Computed values

VTaN₂ [P321] by DFT-HSE06 → volume 10.2 Å³/atom
AlGa₃Sb₄ [Amm2], uniaxial [001] strain of -1.2% by DFT-HSE06 → volume 28.9 Å³/atom